DFT results

4H-SiC, point defect Au_Si, 4H polytype, charge +1, spin 1, on the hexagonal site of Si, about Cs symmetry, nucleus: C with 4 Si at 1.88 to 1.89 Å, 6.38 Å from the atom with the most spin, mean of 3 alike; r2SCAN on HSE06 geometries (remark: the ground state is unsure; in a test radical the isotropic part was over 25% off the all-electron value); isotropic ¹³C hyperfine coupling a 7.95 MHz; axial ¹³C hyperfine coupling b (A∥ = a + 2b) 2.09 MHz